DFT results

| compound | symmetry | method | result |
|---|---|---|---|
| intermetallic Rb<sub>3</sub>K<sub>2</sub>AuBi<sub>2</sub> | R-3m | r2SCAN+rVV10 shifted to the HSE06 gap | refractive index at 589 nm (across c) 2.93; refractive index at 589 nm (along c) 6.13 |
| intermetallic Li<sub>3</sub>Ag<sub>4</sub>Zn<sub>2</sub> | P-3m1 | r2SCAN meta-GGA | reflectance (450 nm) 88 %; reflectance (550 nm) 91 %; reflectance (633 nm) 92 %; reflectance (650 nm) 92 % |